With r²SCAN+rVV10 on rescaled rev-vdW-DF2 geometries, we obtain for the Zn_Mo defect 1.1 Å beneath the Si-terminated surface of tetragonal MoSi2(112) (zinc relaxes away from the ideal site) (remark: the same calculation in rev-vdW-DF2 missed its lab check on pure metals; metastable, as a structure with a displaced host atom lies lower) a formation energy of substitutional Zn on the Mo site (referenced to the elemental solids) of 3.04 eV and an E_seg (vs. equivalent site 5.0 Å deep, negative when this site is preferred) of -0.67 eV.
With r²SCAN ΔSCF on r²SCAN+rVV10 geometries, we obtain for a C atom (in a molecule with no bond to the surface; bonded to O and 2 C; one of 2 alike) of intact adsorbed hexafluoroacetylacetone (enol) on amorphous SiO2 with 4.1 Si-CH3 per nm² (coverage 0.69 per nm²) (remark: not checked against measurements; one small patch, and a learned potential made the glass; at best metastable, as a reacted form is lower) a C 1s binding energy shift relative to C bonded to O and 2 C in gas-phase Hhfac (heavy-atom neighbors at 1.23, 1.43 and 1.54 Å) of -1.38 eV, an initial-state part of the C 1s shift (relative to C bonded to O and 2 C in gaseous Hhfac, 1.23, 1.43 and 1.54 Å from its heavy neighbours) of -0.46 eV and a final-state (screening) part of the C 1s shift (relative to C bonded to O and 2 C in gaseous Hhfac, 1.23, 1.43 and 1.54 Å from its heavy neighbours) of -0.92 eV.
With r2SCAN meta-GGA, we obtain for Gd-doped wurtzite GaN with Gd on 25% of cation sites (stress-free, Ga36Gd12N48 SQS supercell, one configuration) (remark: the same calculation in r2SCAN+rVV10 missed its lab check) an optical dielectric constant normal to the c-axis of 6.07 and a high-frequency dielectric constant parallel to the c axis of 6.11.
With DFT (PBEsol), we obtain for the band of the bend of CH bonded to two C (mixed with the bend of CH bonded to two C and Cu; the 6th highest in wavenumber of 8 such; one mode per cell) at the reacting site after the step aniline → NHPh* + H* (aniline dissociates at a bond to H) on clean Cu(111) (0.9 nm² supercell) (remark: such values missed their lab check in r2SCAN+rVV10; the product may have lower forms) a wave number (harmonic) of 837 cm⁻¹.
With r²SCAN+rVV10, we obtain for CF2 adsorbate on the clean (111) surface of platinum (molecularly adsorbed at 0.94 per nm²) a sum of the net atomic Bader charges over the adsorbate of -0.15 e and a ΔWF on adsorption of 0.03 eV.
Calculations on NbPSe (#71) (relaxed using the r2SCAN functional, a the shortest axis and c the longest) with DFT (PBEsol) yield a Sharvin conductance per unit area through the (111) plane of 0.385 ×10¹⁵ S/m².
With PBE0-D3(BJ)//ωB97X-D3(BJ), we obtain for Cl atom elimination from HfCl2Br2 upon gas-phase electron capture to leave the HfClBr2⁻ anion (remark: not checked against measurements) an Eth (thermochemical, 0 K) of 3.96 eV.
With r²SCAN+rVV10, we obtain for a free-standing (101) film of 2 cation layers cut from tetragonal (P42/nmc) ZrO2 (indexed on a 3.6 × 3.6 × 5.2 Å cell, with 4 H2O taken up on each face per 45 Å² cell) (remark: not checked against measurements) a mean cation Bader charge QB in cation layer 1 from the surface, averaged over the upper and lower faces of 2.69 e.
Calculations on the gas-phase dissociative electron attachment e⁻ + HtBu-amd → tBu-amd + H⁻ (parent molecule: N,N'-di-tert-butylacetamidine) with ωB97M-V//ωB97X-D3(BJ) (remark: not checked against measurements) yield an Eth (thermochemical, 0 K) of 3.42 eV.
With PBE0-D4//rev-vdW-DF2, we obtain for solid Ir(C5H6ClO2)3 (C5H6ClO2 has SMILES CC(=O)C(Cl)=C(C)[O-]) (molecular crystal, space group C2/c, Z = 2 in the primitive cell, hypothetical structure based on the Fe analogue) (remark: the same calculation in rev-vdW-DF2 missed its lab check on differences between like compounds) a static sublimation energy without vibrational contributions of 130.0 kJ mol⁻¹, a ΔH_sub(298 K) estimated as ΔE_static − 2RT of 125.0 kJ mol⁻¹ and a D4 dispersion contribution to the static sublimation energy of 161.2 kJ mol⁻¹.
Calculations on an O atom (bonded to 3 Ga at 1.85 to 2.00 Å) (the higher in coupling of 2 such) in amorphous Ga2O3 (a-Ga2O3) (non-defective cell, melt-quench realization 3) with r2SCAN meta-GGA (remark: such values missed their lab check; a learned potential made the glass) yield a ¹⁷O quadrupolar coupling constant C_Q of 5.95 MHz and a quadrupolar asymmetry of 0.46.
Calculations on an unsupported (001) nanosheet comprising 4 cationic layers of t-Hf0.5Zr0.5O2 (P42/nmc) (orientation given in the axes of a 3.6 × 3.6 × 5.2 Å cell, Hf planes alternating with Zr planes, both faces clean) with one-shot HSE06 on r²SCAN+rVV10 orbitals and geometries (remark: not checked against measurements; it may have no barrier to the lower form; only metastable) yield a γ_surf (mean of both faces) of 1.28 J m-2 and a ΔE vs. bulk monoclinic (P21/c) of 638.0 meV per cation.
With PBEsol at r²SCAN's lattice, we obtain for C on O's site in alpha-Al2O3 (R-3c) (charge +2, C1 symmetry) an average distance between the defect C atom and 2 neighboring O atoms of 1.550 Å.
With optB88-vdW//r²SCAN+rVV10, we obtain for the reaction C5H13O2Si* → C3H7* + C2H6O2Si* at a full inhibitor layer of trimethoxy(propyl)silane (bound by Si(nPr)(OMe)3 → SiC5H13O2* + CH2O* + ½ H2; 2.0 per nm²) on clean Mo(110) (1.54 nm² surface unit cell) (remark: r2SCAN+rVV10 missed its lab check on layers' densities and losses; a higher saddle may lie on the way) a reaction barrier of 0.97 eV.
Calculations on an isolated slab with 6 metal-atom layers built from bulk ferroelectric Pca21 ZrO2 in the (001) orientation (1 Si_Zr per 1×2 surface cell (53 Å²) in cation layer 1 from the P+ surface, 2 × (OH⁻ on P+, H⁺ on P−) adsorbed per cell, polar axis ∥ [001]) with one-shot HSE06 on r²SCAN+rVV10 orbitals and geometries (remark: not checked against measurements) yield a silicon doping energy ΔE for film + SiO2 (α-cristobalite) → doped film + ZrO2 (monoclinic) of 0.337 eV per Si.
With LAK, we obtain for IrLaGe3 (#107) (r²SCAN geometry) a Sharvin conductance per unit area through the (001) plane of 0.380 ×10¹⁵ S/m², a Sharvin conductance per unit area through the (100) plane of 0.310 ×10¹⁵ S/m², a Sharvin conductance per unit area through the (110) plane of 0.305 ×10¹⁵ S/m², a Sharvin conductance per unit area through the (101) plane of 0.337 ×10¹⁵ S/m² and a Sharvin conductance per unit area through the (111) plane of 0.318 ×10¹⁵ S/m².
Calculations on the chromium interstitial in β-Si3N4 (atoms exchanged with reservoirs of the pure elements) with rev-vdW-DF2 with HSE06 band edges (remark: a lower state may be missing; not checked against measurements) yield a defect formation energy at mid-gap of 3.67 eV and a favoured charge state with the Fermi energy at the middle of the band gap of 1 e.
Calculations on a Ga atom (bonded to 4 O at 1.78 to 1.89 Å) in a-In-Ga-O (cation ratio In:Ga = 1:5) (non-defective cell, melt-quench realization 2) with r²SCAN with semicore states (remark: such values missed their lab check; a learned potential made the glass) yield a quadrupole interaction constant C_Q of the ⁷¹Ga nucleus of 14.3 MHz.
Calculations on the dissociation of adsorbed NHN into adsorbed NH and N on Ru(10-15) with harmonic transition-state theory on RPBE//rev-vdW-DF2 yield a log10(k1/s⁻¹), forward step, T = 200 °C of 10.3, a log10(k1/s⁻¹), forward step, T = 300 °C of 10.8, a log10(k1/s⁻¹), forward step, T = 400 °C of 11.2 and a log10(k_rev/s⁻¹) at 300 °C, per site at unit coverages of -1.5.
With r2SCAN meta-GGA, we obtain for monoclinic Ni3Ta (relaxed using the r2SCAN functional, a the shortest axis and c the longest) a ⟨vF⟩ of 3.21 ×10⁵ m/s.
Calculations on a Zn atom (bonded to 5 O; 2.74 Å from the defect) at an O vacancy (charge 0; the missing O was bonded to 2 In and 1 Ga; nearest metals Ga at 1.6 Å, In at 1.9 Å, In at 2.6 Å, Zn at 2.7 Å and Zn at 2.9 Å) in amorphous 2:1:1 indium-gallium-zinc oxide with r2SCAN meta-GGA (remark: not checked against measurements; a learned potential made the glass; with the core hole its sign may differ) yield an initial-state ΔBE(Zn 1s) vs. the Zn mean in the defect-free film of 0.31 eV and a Zn 1s binding energy shift in the initial-state approximation, relative to the same atom without the defect of 0.14 eV.
Calculations on a substitutional nitrogen impurity (N_O) in an amorphous oxide of Ga and Zn in the atomic ratio 5:1 (Ga–O bond distances of 1.83, 1.86 and 1.93 Å at this oxygen site before the defect is introduced) with DD-PBE0 (remark: a learned potential made the glass; not checked against measurements, and a related check on crystals missed; one site in one model; includes a lasting rearrangement of the glass) yield a (+1/-1) transition level below the conduction band of 2.07 eV and a (+1/-1) transition level above the valence band of 2.62 eV.
With CCSD(T)//ωB97X-D3(BJ), we obtain for Cl⁻ production by DEA to gas-phase HfCl4 with HfCl3 as the neutral fragment (remark: not checked against measurements) an Eth (thermochemical, 0 K) of 1.67 eV.
With r²SCAN+rVV10//rev-vdW-DF2, we obtain for the dissociation of adsorbed AlH(CH3) into adsorbed AlH and CH3 on the Al-terminated RuAl(100) surface (remark: this method puts whole depositions too far uphill) a ΔEr (each adsorbed species calculated separately) of 0.44 eV.
Calculations on the gas-phase dissociative ionization e⁻ + Zn(SH) → Zn⁺ + SH + 2 e⁻ with r²SCAN-D4//ωB97X-D3(BJ) (remark: not checked against measurements) yield an Eth (thermochemical, 0 K) of 10.84 eV.
Calculations on the reaction O-H* + HfCp2Me2 → O-Hf(C5H5)2Me* + CH4 (HfCp2Me2 = bis(cyclopentadienyl)dimethylhafnium) on amorphous HfO2 with 6.7 OH per nm² (1.19 nm² cell) with rev-vdW-DF2//r²SCAN+rVV10 (remark: r2SCAN+rVV10 missed its lab check on barriers; one patch of a glass that a learned potential made) yield a transition-state energy relative to the adsorbed state of 0.74 eV and a transition-state level, with the zero of energy at the separated reactants of -0.27 eV.
With HSE06 on r²SCAN geometries, we obtain for an O atom (neighbours Ga at 1.85 Å (which has 4 O), Zn at 1.97 Å (3 O), Zn at 2.06 Å (3 O), Zn at 2.09 Å (5 O); 2.75 Å from the defect) at an O vacancy (charge 0; the missing O was bonded to 1 Ga and 2 Zn; nearest metals Ga at 1.5 Å, Zn at 1.6 Å, Zn at 2.0 Å, Ga at 3.1 Å and Zn at 3.6 Å) in a-Ga-Zn-O (cation ratio Ga:Zn = 1:2) (remark: such values missed their lab check; a learned potential made the glass; the sign means little, as η is near 1) a ¹⁷O quadrupolar coupling constant C_Q of -2.76 MHz and a quadrupolar asymmetry of 1.
Calculations on the reaction CH3C(C)CH* → CH2C(C)CH* + H* on N-terminated ε-TaN(10-11) with rev-vdW-DF2 (remark: this method missed its lab check) yield a transition-state energy relative to the adsorbed reactant of 1.21 eV.
Calculations on sulfur incorporated on the carbon sublattice in 4H-SiC (#186) (4H polytype, C(h) site, q = +2, no phonon-carrier scattering, defect concentration 1×10²⁰ cm⁻³, directionally averaged) with PBEsol (partly with r²SCAN force constants) + T-matrix and Boltzmann transport (remark: the same calculation in r2SCAN missed its lab check on dopants that give free carriers; the defect's scattering is probably a little low) yield a lattice thermal conductivity at 300 K with defect scattering from force-constant changes only of 321 W/mK.
With transition-state theory on optB88-vdW//r²SCAN+rVV10 (no better than guessing on published processes), we obtain for the initial uptake of bis(ethylcyclopentadienyl)ruthenium after the inhibitor 1,2-ethanedithiol (100 Pa; a layer with a one-molecule gap in each cell wherever it stays) on bare Ru(0001) surface versus a methylated amorphous SiO2 surface used to model SiOCH, with 2.8 Si-CH3 and 1.4 OH per nm² (p_precursor = 10 Pa) (remark: r2SCAN+rVV10 missed its lab check on sticking probabilities; first steps on ideal surfaces, not a film's selectivity; one patch of a glass that a learned potential made; the limits are for a further step that takes 1 s or no time; the slab may have a lower form; this approach missed its lab check on selectivity; uptake on Ru(0001) may be too high; uptake on SiOCH may be too high) a lower limit of log10 of the uptake-rate ratio Ru(0001)/SiOCH at 150 °C of 14.4 and an upper bound for the uptake rate on Ru(0001) relative to that on SiOCH, as log10, at 150 °C of 18.1.
With a collision-limit estimate on ωB97M(2)//PBE0-D3(BJ) with Lindemann falloff, we obtain for the gas-phase reaction Ru(cod)(CO)3 → Ru(cod)(CO)2 + CO (cod: 1,5-cyclooctadiene) (remark: not checked against measurements) a log10 of the upper limit to the rate constant in s⁻¹ at 300 °C in 100 Pa of N2 of 5.0.
Calculations on the gas-phase dissociation PGMEA → CH3OCH2CH(O)CH3 + CH3CO (parent molecule: 1-methoxy-2-propyl acetate) with ωB97M-V//ωB97X-D3(BJ) (remark: not checked against measurements) yield a bond strength (BDE, 0 K) of 4.23 eV.